Calculated properties

crystal & space group & system & functional & remark & result \\
\hline
lutetium monosilicide (LuSi) & Cmcm & Lu excess of 0.2 at.% & r2SCAN + dilute-defect thermodynamics & this method missed its lab check on diffusion in compounds & effective activation energy at 300 °C of diffusion by the Lu vacancy, formation plus migration (along a) 6.11 eV; effective activation energy at 300 °C of diffusion by the Lu antisite-vacancy pair, formation plus migration (along a) 3.54 eV; effective activation energy at 300 °C of diffusion by the Lu interstitial, formation plus migration (along a) 5.94 eV; effective activation energy at 300 °C of diffusion by the Si interstitial, formation plus migration (along a) 6.59 eV \\
Al$_3$Lu & Pm$\bar{3}$m & Lu excess of 0.2 at.% & PBEsol + dilute-defect thermodynamics & the same calculation in r2SCAN missed its lab check on diffusion in compounds; a lower path may exist & effective activation energy at 300 °C of diffusion by the Lu vacancy, formation plus migration 6.52 eV; effective activation energy at 300 °C of diffusion by the Al antisite-vacancy pair, formation plus migration 9.88 eV; effective activation energy at 300 °C of diffusion by the divacancy, formation plus migration 5.57 eV; effective activation energy at 300 °C of diffusion by the Lu interstitial, formation plus migration 2.77 eV \\